CsSrCaO6I [R3]
functional: r2SCAN
remark: doubtful
hole conductivity effective mass (directional harmonic mean): 3.554 m_e

SrGaTaO5 [C2/c], +1.5% uniaxial strain along [010]
functional: r2SCAN
hole conductivity effective mass (directional harmonic mean): 2.506 m_e
strain energy per atom: 1.968 meV atom⁻¹
axial stress under uniaxial loading (tensile positive): 3.148 GPa